First-principles data

Compound & Space group & Case & Theory & Remark & Result \\
\hline
CdFe2O4 & Imma & - & PBEsol+DMFT & - & largest lasting moment of a d shell in the paramagnet 4.743 μB; largest instantaneous moment of a d shell 4.766 μB \\
HfZrMn₃Ge₄ & Fmm2 & - & PBEsol+DMFT & - & largest lasting moment of a d shell in the paramagnet 2.128 μB; largest instantaneous moment of a d shell 2.712 μB \\
Ba₃Nb₂TiO₉ & P3̄m1 & pressure: 20 GPa & PBEsol+DMFT & - & largest lasting moment of a d shell in the paramagnet 0.185 μB; largest instantaneous moment of a d shell 1.453 μB; mass enhancement of the quasiparticles 1.199 \\
CaCdCu₄O₆ & Pmm2 & - & PBEsol+DMFT & - & largest lasting moment of a d shell in the paramagnet 0.835 μB; largest instantaneous moment of a d shell 0.936 μB \\
Cu2FeGeSe4 & Pmn21 & - & PBEsol+DMFT & not the ground state & largest lasting moment of a d shell in the paramagnet 3.831 μB; largest instantaneous moment of a d shell 3.874 μB \\
Fe3B & I-42m & +3% biaxial strain in the (001) plane, other dimensions held & PBEsol+DMFT & - & largest lasting moment of a d shell in the paramagnet 1.285 μB; largest instantaneous moment of a d shell 2.125 μB; mass enhancement of the quasiparticles 2.647 \\
Mn₂Co₂Ni₃ & Cmmm & - & PBEsol+DMFT & not the ground state & largest lasting moment of a d shell in the paramagnet 3.373 μB; largest instantaneous moment of a d shell 3.569 μB \\
Ru₁₂Al₂Ge & I4/m & - & PBEsol+DMFT & - & largest lasting moment of a d shell in the paramagnet 0.186 μB; largest instantaneous moment of a d shell 1.574 μB; mass enhancement of the quasiparticles 1.252 \\
ReMoPAs₃ & Cm & - & PBEsol+DMFT & - & largest lasting moment of a d shell in the paramagnet 0.044 μB; largest instantaneous moment of a d shell 1.732 μB; mass enhancement of the quasiparticles 1.032 \\
Ti₂ZnN & R3̄m & uniaxial [11̄00] strain of +0.8% & PBEsol+DMFT & - & largest lasting moment of a d shell in the paramagnet 0.119 μB; largest instantaneous moment of a d shell 1.577 μB; mass enhancement of the quasiparticles 1.187 \\
CrNi₂S₄ & P1̄ & at the lattice parameters of CrV₂S₄ & PBEsol+DMFT & - & largest lasting moment of a d shell in the paramagnet 2.178 μB; largest instantaneous moment of a d shell 2.726 μB \\
Mn₂FeAs & F4̄3m & +1% equibiaxial strain in (110) & PBEsol+DMFT & - & largest lasting moment of a d shell in the paramagnet 2.807 μB; largest instantaneous moment of a d shell 3.104 μB \\